| crystal | space group | method | result |
|---|---|---|---|
| Ta3Si2 | P4/mbm, No. 127 | r2SCAN meta-GGA | R(450 nm) 48 %; R(550 nm) 55 %; R(633 nm) 56 %; R(650 nm) 57 % |
| Ca6Pd2N | P21/c, No. 14 | r2SCAN meta-GGA | volume scaling exponent of the magnetic moment -2.75; bulk modulus 37.0 GPa |